rhombohedral AgBiSeTe (space group No. 160) (+2.4% equibiaxial strain in (112̄0)) was studied in GGA-PBEsol, where its hole mass (harmonic mean over directions) equals 0.271 m_e, its energy relative to the unstrained cell equals 2.774 meV/atom and its mean in-plane stress, positive in tension equals 0.644 GPa.
Within MS2, B3PAsSb (space group P3m1) is found to have a hole mass (harmonic mean over directions) of 0.273 m_e.
orthorhombic TaSbO₅ (space group No. 38) ([010] axis strained uniaxially by -2.4%) was studied in GGA-PBE, where its hole mass (harmonic mean over directions) equals 2.144 m_e.
AgCuCl2 (space group P3m1) was studied in r²SCAN, where its hole mass (harmonic mean over directions) equals 1.212 m_e.
Within optB88-vdW, tetragonal NaLaHf₂O₆ (space group No. 123) (remark: doubtful) is found to have a hole mass (harmonic mean over directions) of 1.633 m_e.
trigonal YIn₂N₃ (space group No. 164) was studied in GGA-PBE (remark: doubtful), where its hole mass (harmonic mean over directions) equals 0.650 m_e.
trigonal MgCdZn₂Se₄ (space group No. 156) was studied in LDA, where its hole mass (harmonic mean over directions) equals 0.372 m_e.
tetragonal SrPbTi₂O₆ (space group No. 123) (under 9 GPa) was studied in GGA-PBE (remark: doubtful), where its hole mass (harmonic mean over directions) equals 1.399 m_e.
Within GGA-PBE, rhombohedral Al₇As₂Sb₅ (space group No. 160) is found to have a hole mass (harmonic mean over directions) of 0.173 m_e.
rhombohedral IGZO (space group No. 160) (-2% equibiaxial strain in (0001)) was studied in GGA-PBEsol (remark: doubtful), where its hole mass (harmonic mean over directions) equals 1.063 m_e.
Within GGA-PBEsol, tetragonal titanium oxydifluoride (space group No. 123) (under 3 GPa) is found to have a hole mass (harmonic mean over directions) of 0.520 m_e.
tetragonal SrBaHfTiO₆ (space group No. 123) (cell parameters taken from SrBaHfZrO₆) was studied in r²SCAN (remark: doubtful), where its hole mass (harmonic mean over directions) equals 1.507 m_e.
A sheet of InGaSe2 was studied in rSCAN (remark: doubtful), where its hole mass (harmonic mean over directions) equals 2.704 m_e.
rhombohedral CrAl₃O₆ (space group No. 146) (under 1.5 GPa) was studied in GGA-PBE (remark: doubtful), where its hole mass (harmonic mean over directions) equals 5.817 m_e.
Within r²SCAN, SiO2 (space group Fd-3m) (+1.2% uniaxial strain along [001]) (remark: doubtful) is found to have a hole mass (harmonic mean over directions) of 1.412 m_e.
Within vdW-DF-cx, Al5PAs4 (space group R3m) (+1% biaxial strain in the (0001) plane) is found to have a hole mass (harmonic mean over directions) of 0.286 m_e, an energy relative to the unstrained cell of 2.304 meV/atom and a mean in-plane stress, positive in tension of 1.577 GPa.
Within WC, AlN (space group F-43m) is found to have a hole mass (harmonic mean over directions) of 0.643 m_e.
trigonal MgCdZnO₃ (space group No. 156) (ε_biax = +2% in the (112̄0) plane, all other strains zero) was studied in LDA, where its hole mass (harmonic mean over directions) equals 1.145 m_e, its energy relative to the unstrained cell equals 10.02 meV/atom and its mean in-plane stress, positive in tension equals 7.246 GPa.
tetragonal BST50 (space group No. 123) was studied in GGA-PBEsol (remark: doubtful), where its hole mass (harmonic mean over directions) equals 1.106 m_e.
tetragonal BaCaCu₄O₄ (space group No. 119) was studied in revPBE, where its hole mass (harmonic mean over directions) equals 3.524 m_e.
cubic Mg₃CdO₄ (space group No. 221) (cell parameters taken from Mg₃NiO₄) was studied in r²SCAN (remark: doubtful), where its hole mass (harmonic mean over directions) equals 0.561 m_e.
Within PBE+D3, hexagonal GeSi₄C₇ (space group No. 174) (+2.25% shear, axes [112̄0] and [11̄00]) (remark: doubtful: the gap is so narrow that the bands may be inverted) is found to have a hole mass (harmonic mean over directions) of 0.232 m_e.
Within GGA-PBE, orthorhombic Ba₂SrTi₃O₉ (space group No. 65) (under 8 GPa) (remark: doubtful) is found to have a hole mass (harmonic mean over directions) of 1.158 m_e.
tetragonal Rb₆BiAs (space group No. 123) (under 6 GPa) was studied in GGA-PBEsol (remark: doubtful), where its hole mass (harmonic mean over directions) equals 0.762 m_e.